According to r2SCAN meta-GGA, IrSi3 [P63mc, #186] has a Fermi-level density of states projected onto silicon p orbitals of 0.162 per eV per atom of any kind.